Calculated properties

Compound; Space group; Functional; Result
yttrium bismuth telluride (YBiTe3); Fddd; DFT-HSE06; computed Eg 1.87 eV
LaScPd2Bi2 intermetallic; R3m; DFT-PBEsol; "rigidity modulus 37 GPa; E 96 GPa"